First-principles data

1. LaPtGa [Pnma], (1 0 1)-oriented surface, LaPt termination above La: r²SCAN work function Φ 2.60 eV
2. AgZn$_{2}$AlSe$_{4}$ [I$\bar{4}$2m], aluminum-on-zinc antisite (Al$_\text{Zn}$), in the growth that favours it most: r2SCAN with HSE06 band edges defect formation enthalpy with the Fermi energy at midgap 0.26 eV
3. MgCl2·H2O [Pnma], (001) surface, ending in H over O, from the bulk band edges: HSE06 electron affinity χ 0.52 eV
4. α-SnO [P4/nmm], indium–nitrogen complex (In$_\text{Sn}$–N$_\text{O}$): HSE06 magnetic moment (q = 0) 0 μ_B, magnetic moment (q = -1) 1 μ_B, magnetic moment (q = -2) 0 μ_B
5. Na$_{2}$AuBi [Cmcm], (3 1 0)-oriented surface, Na termination above Bi, Na and 2 Au, from the bulk band edges: HSE06 VBM depth below vacuum 2.80 eV
6. InAlO$_{3}$ [P6$_{3}$/mmc], magnesium-on-indium substitution (Mg$_\text{In}$), in the growth that favours it most: r2SCAN with HSE06 band edges (remark: further charges may be stable) energy of formation for net charge +1 with the electron chemical potential at the VBM 2.66 eV, energy of formation for net charge 0 with the electron chemical potential at the VBM 1.74 eV, energy of formation for net charge -1 with the electron chemical potential at the VBM 2.82 eV
7. monoclinic GaTe [C2/m], interstitial H: r2SCAN+rVV10 with HSE06 band edges transition level ε(+1/-1) measured from the VBM 0.83 eV, transition level ε(+1/-1) measured down from the CBM 0.86 eV
8. monoclinic ZrO2 [P21/c], Ge on Zr's site next to a vacancy of Zr: HSE06 (remark: Ge_Zr–v_Zr(-4) may not be converged; v_Zr can rearrange into a lower defect) binding energy E$_{b}$ (isolated defects minus complex) for Ge$_\text{Zr}^{0}$ + V$_\text{Zr}^{-4}$ -> (Ge$_\text{Zr}$-V$_\text{Zr}$)$^{-4}$ 0.58 eV